When Ag6SeF12 (R-3) is calculated with r²SCAN, the electrons per atom (filled shells, Ag 4d) is 9.7, the band centre from the Fermi level (filled shells, Ag 4d) is -1.72 eV, the electrons per atom (filled shells, Se 4p) is 1.7, the band centre from the Fermi level (filled shells, Se 4p) is -7.67 eV, the electrons per atom (filled shells, F 2p) is 5.6 and the band centre from the Fermi level (filled shells, F 2p) is -4.41 eV.

We ran r2SCAN+U on Cu5Zn4Te3O18 (C2/c) and found that its electrons per atom (filled shells, Cu 3d) is 9.2, its band centre from the valence band top (filled shells, Cu 3d) is -3.42 eV, its electrons per atom (filled shells, Zn 3d) is 9.9, its band centre from the valence band top (filled shells, Zn 3d) is -4.77 eV, its electrons per atom (filled shells, Te 5s) is 0.7 and its band centre from the valence band top (filled shells, Te 5s) is -10.20 eV.

We ran r²SCAN on K3Tl2AcO6 (C2/m) and found that its electrons per atom (filled shells, Ac 6d) is 1.1, its band centre from the valence band top (filled shells, Ac 6d) is -2.06 eV, its electrons per atom (filled shells, Ac 5f) is 0.5, its band centre from the valence band top (filled shells, Ac 5f) is -1.53 eV, its electrons per atom (filled shells, O 2p) is 4.9 and its band centre from the valence band top (filled shells, O 2p) is -1.28 eV.

We ran r2SCAN+rVV10 on Fr2Cu2TiTe4 (C222) and found that its electrons per atom (filled shells, Te 5p) is 4.8 and its band centre from the valence band top (filled shells, Te 5p) is -2.29 eV.